a-SiO2, surface OH number density = 4.1 per nm², etch step (*O)2Si(OH)2 + H2O(g) → (*O)Si(OH)3 + *OH (H2O breaking the Si-O back bond), reactant-state bonds at one Si centre: r(Si–O) = 1.60/1.63/1.64/1.64 Å, cell area = 1.45 nm²
functional: RPBE//r²SCAN+rVV10
remark: r2SCAN+rVV10 missed its lab check on barriers; a higher saddle may lie on the way; one patch of a glass that a learned potential made; one site of one small amorphous model; the surface is metastable, as it has a lower form
activation barrier (from the adsorbed state): 1.28 eV
transition-state energy (relative to the separated reactants): 1.16 eV

H-terminated Si(100)-(2×1) with one H per dimer atom, reaction Si-H* + Ru(EtCp)(dmpd) → Si-Ru(EtCp)* + Hdmpd (ligand exchange on a hydrogen-ended surface; dmpd = 2,4-dimethylpentadienyl), 1.18 nm² surface cell
functional: RPBE//r²SCAN+rVV10
remark: not checked against measurements
activation barrier (from the adsorbed state): 1.52 eV
transition-state energy (relative to the separated reactants): 1.88 eV
reverse barrier (from the adsorbed products): 0.85 eV
overall barrier (largest rise from any state to a later one, desorption included): 1.88 eV